Calculated properties

We ran MACE-MPA-0 (machine-learned potential) on In$_{4}$PAsSb$_{2}$ (space group Cm, monoclinic) and found that its bulk modulus is 46 GPa.

When In$_{3}$GaP$_{2}$As$_{2}$ (space group Amm2, orthorhombic) is calculated with PET-MAD-S 1.6 (machine-learned potential), the V/N is 25.7 Å3/atom.